{"compound": "Y₆As₃P₂S", "space_group": "C2/m", "method": "r²SCAN", "resistivity times mean free path along worst axis [×10⁻¹⁶ Ω m²]": 45.1}
{"compound": "Rh₂Pt", "space_group": "Immm", "method": "r²SCAN", "resistivity times mean free path along worst axis [×10⁻¹⁶ Ω m²]": 3.90}
{"compound": "LaMg₄Si₂", "space_group": "P4₂/mnm", "method": "r²SCAN", "resistivity times mean free path along worst axis [×10⁻¹⁶ Ω m²]": 25.1}
{"compound": "CoNi2", "space_group": "C2/c", "method": "r²SCAN", "resistivity times mean free path along worst axis [×10⁻¹⁶ Ω m²]": 7.98, "spin polarisation of current [%]": 61}
{"compound": "Mg₂Ag₃In", "space_group": "C2/c", "method": "r²SCAN", "resistivity times mean free path along worst axis [×10⁻¹⁶ Ω m²]": 18.1}
{"compound": "Y₆P₅Te", "space_group": "C2/m", "method": "r²SCAN", "resistivity times mean free path along worst axis [×10⁻¹⁶ Ω m²]": 38.7}
{"compound": "ZrTaB₄", "space_group": "P6/mmm", "method": "r²SCAN", "resistivity times mean free path along worst axis [×10⁻¹⁶ Ω m²]": 9.96}
{"compound": "Mn₄Ni₁₅Ga", "space_group": "P4/mmm", "method": "r²SCAN", "resistivity times mean free path along worst axis [×10⁻¹⁶ Ω m²]": 16.0, "spin polarisation of current [%]": 52}
{"compound": "ScTi₂In", "space_group": "Cmcm", "method": "r²SCAN", "resistivity times mean free path along worst axis [×10⁻¹⁶ Ω m²]": 42.8, "spin polarisation of current [%]": 9}
{"compound": "Hf₄MoPd₃", "space_group": "P4/mmm", "method": "r²SCAN", "resistivity times mean free path along worst axis [×10⁻¹⁶ Ω m²]": 11.7}
{"compound": "ordered LaGe₀.₇₅Si₀.₂₅", "space_group": "Pmm2", "method": "r²SCAN", "resistivity times mean free path along worst axis [×10⁻¹⁶ Ω m²]": 55.0, "spin polarisation of current [%]": 2}
{"compound": "BaAlSn₂", "space_group": "Cmcm", "method": "r²SCAN", "resistivity times mean free path along worst axis [×10⁻¹⁶ Ω m²]": 167}
{"compound": "Cu₈Zn₃", "space_group": "C2/m", "method": "r²SCAN", "resistivity times mean free path along worst axis [×10⁻¹⁶ Ω m²]": 8.43}
{"compound": "LaPd₁₂", "space_group": "I4/mmm", "method": "r²SCAN", "resistivity times mean free path along worst axis [×10⁻¹⁶ Ω m²]": 15.2}
{"compound": "LaY₂Ni₂", "space_group": "C2/c", "method": "r²SCAN", "resistivity times mean free path along worst axis [×10⁻¹⁶ Ω m²]": 30.1}
{"compound": "Y₅ZnGa₂", "space_group": "I4/mcm", "method": "r²SCAN", "resistivity times mean free path along worst axis [×10⁻¹⁶ Ω m²]": 61.6}